DFT results

According to HSE06+SOC, Pt₃Sb (I4/mmm, #139) has a undoped Seebeck coefficient with scattering by density of states (300 K) of -26 μV/K, a undoped Seebeck coefficient with scattering by density of states (600 K) of -38 μV/K and a undoped Seebeck coefficient with scattering by density of states (900 K) of -45 μV/K.
According to HSE06+SOC, p-type conduction in Ba₂CaBi₂ (Cmc2₁, #36) has a highest power factor over relaxation time (300 K) of 4.1 ×10¹⁰ W/(m K² s), a highest power factor over relaxation time (600 K) of 9.9 ×10¹⁰ W/(m K² s) and a highest power factor over relaxation time (900 K) of 14 ×10¹⁰ W/(m K² s).
According to r²SCAN+rVV10, CsYbS₂ (P6₃/mmc, #194) (evaluated at temperature T = 300 K) has a median free path (heat carriers) of 31 nm, a median speed (heat carriers) of 1.6 km/s and a median lifetime (heat carriers) of 20 ps.
According to r²SCAN+U+rVV10, CsMnCl₃ (cesium manganese chloride) (R-3m, #166) has a highest mode slope of 16.2 cm-1/GPa, a highest mode Gruneisen parameter of 1.37, a least Gruneisen parameter of modes from 50 cm-1 of 0.3 and a bulk modulus of 25 GPa.
At the r²SCAN level, V₂O₅ (vanadium pentoxide) (Cc, #9) shows a powder d of 15.1 pm/V, a largest d with pump and harmonic polarised alike of 25.7 pm/V and a Miller ratio of 0.204 pm/V.
At the r²SCAN+rVV10 level, AlPS₄ (aluminum thiophosphate) (I222, #23) shows a rms displacement along one axis at 0 K (Al) of 0.061 Å, a rms displacement along one axis at 0 K (P) of 0.052 Å and a rms displacement along one axis at 0 K (S) of 0.064 Å.
According to r²SCAN, CuGeON (Pmc2₁, #26) has a static dielectric constant of 8.
According to r²SCAN, ZrPtSi (Pnma, #62) has a vibrational free energy (50 K) of 38 meV/atom, a vibrational free energy (100 K) of 35 meV/atom, a vibrational free energy (200 K) of 20 meV/atom, a vibrational free energy (298 K) of -6 meV/atom, a vibrational free energy (600 K) of -127 meV/atom and a vibrational free energy (1000 K) of -346 meV/atom.
According to r²SCAN, LaPdIn (P-62m, #189) has a rms displacement at 298 K (La, c) of 0.098 Å, a rms displacement at 298 K (La, perpendicular to c) of 0.100 Å, a rms displacement at 298 K (Pd, c) of 0.108 Å, a rms displacement at 298 K (Pd, perpendicular to c) of 0.113 Å, a rms displacement at 298 K (In, c) of 0.108 Å and a rms displacement at 298 K (In, perpendicular to c) of 0.100 Å.
According to r²SCAN+U, orthoferrite TbFeO₃ has a rms displacement at 298 K (O, a) of 0.073 Å, a rms displacement at 298 K (O, b) of 0.077 Å and a rms displacement at 298 K (O, c) of 0.075 Å.
According to r²SCAN+SOC, electron transport in Mg₃MoO₆ (R3, #146) has a Seebeck coefficient at 900 K (doping 1e+18 per cm³) of -846 μV/K, a Seebeck coefficient at 900 K (doping 1e+19 per cm³) of -647 μV/K, a Seebeck coefficient at 900 K (doping 1e+20 per cm³) of -449 μV/K and a Seebeck coefficient at 900 K (doping 1e+21 per cm³) of -251 μV/K.
According to r²SCAN+SOC, p-type conduction in PbSe (lead selenide) (Cmcm, #63) (remark: The undoped crystal's own electrons and holes change the coefficient by 10 μV/K or more up to 10¹⁹ per cm³ at 900 K, and the second set's often at heavier doping and lower temperature too. Those values hang on the gap, and on giving electrons and holes the same relaxation time. r2SCAN usually makes a gap too narrow. HSE06 gives these bands a gap of 0.88 eV) has a highest power factor over relaxation time (with a coefficient of at least 100 microvolt per K, 600 K) of 49 ×10¹⁰ W/(m K² s).
At the PBEsol+SOC level, YZnSn₂ (P4/nmm, #129) shows a plasma energy of 4.9 eV, a root mean square Fermi speed of 0.72 ×10⁶ m/s, a states of both spins at Fermi level of 0.40 per eV per atom, an electron phonon coupling lambda of 0.67, a transport electron phonon coupling of 0.69 and a phonon energy below which half of the transport coupling lies of 7.3 meV.
At the r²SCAN level, BaSi(BO₃)₂ (R-3, #148) (evaluated at temperature T = 600 K) shows a lattice thermal conductivity (a) of 5.3 W/(m K), a lattice thermal conductivity (b) of 5.3 W/(m K) and a lattice thermal conductivity (c) of 1.6 W/(m K).
At the r²SCAN+rVV10 level, RbLi(NH2)2 (Pnma) shows a vibrational free energy (50 K) of 175 meV/atom, a vibrational free energy (100 K) of 173 meV/atom, a vibrational free energy (200 K) of 165 meV/atom, a vibrational free energy (298 K) of 150 meV/atom, a vibrational free energy (600 K) of 77 meV/atom and a vibrational free energy (1000 K) of -64 meV/atom.
According to PBEsol+SOC, La₂NiSb₄ (P-4m2, #115) has a root mean square Fermi speed of 0.46 ×10⁶ m/s, a coupling weighted logarithmic mean phonon energy of 11 meV, a coupling weighted root mean square phonon energy of 13 meV, a lambda times mean square phonon energy of 69 meV², a phonon energy below which half of lambda lies of 12 meV and a highest phonon energy of 30 meV.
According to r²SCAN+rVV10, InSiSe₃ (P-31m, #162) (evaluated at temperature T = 600 K) has a frequency below which heat is carried in 100 nm grains (50%) of 39 cm-1 and a frequency below which heat is carried in 100 nm grains (90%) of 86 cm-1.
At the HSE06+SOC level, electrons in BaSn2S5 (Pccn) shows a Seebeck coefficient at 900 K (doping 1e+18 per cm³) of -592 μV/K, a Seebeck coefficient at 900 K (doping 1e+19 per cm³) of -396 μV/K, a Seebeck coefficient at 900 K (doping 1e+20 per cm³) of -218 μV/K and a Seebeck coefficient at 900 K (doping 1e+21 per cm³) of -101 μV/K.
At the r²SCAN+U level, CoGa₂O₄ (cobalt gallate) (Imma, #74) (evaluated at temperature T = 600 K) shows a cubic forces at classical thermal displacements percent of harmonic of 22, a four phonon percent of heat carrying phonons scattering of 7 and a tunnelling percent of conductivity of 5.
At the HSE06+SOC level, p-type conduction in TeO₂ (tellurium dioxide) (Pmc2₁, #26) shows a Seebeck coefficient at 900 K (doping 1e+18 per cm³) of 729 μV/K, a Seebeck coefficient at 900 K (doping 1e+19 per cm³) of 531 μV/K, a Seebeck coefficient at 900 K (doping 1e+20 per cm³) of 334 μV/K and a Seebeck coefficient at 900 K (doping 1e+21 per cm³) of 150 μV/K.
At the r²SCAN level, TlCuZrS₃ (Cmcm, #63) shows a nearest neighbours (Cu–S) of 2.28 Å, a nearest neighbours (Zr–S) of 2.59 Å and a nearest neighbours (Tl–S) of 3.20 Å.
According to r²SCAN, Sr2Ca3P4 (P21/c) has an electronic permittivity of 7.77, an ionic permittivity of 10.5, a refractive index of 2.79, a birefringence of 0.059, a reflectance below the gap of 0.223 and an electronic polarisability of 37.1 Å³ per formula unit.
According to r²SCAN, β-osmium tetraphosphide (evaluated at temperature T = 600 K) has a lattice thermal conductivity (a) of 12 W/(m K), a lattice thermal conductivity (b) of 12 W/(m K) and a lattice thermal conductivity (c) of 12 W/(m K).
At the HSE06+SOC level, electron transport in CdGaSbTe (R3m, #160) shows a Seebeck coefficient at 900 K (doping 1e+18 per cm³) of -242 μV/K and a Seebeck coefficient at 900 K (doping 1e+19 per cm³) of -146 μV/K.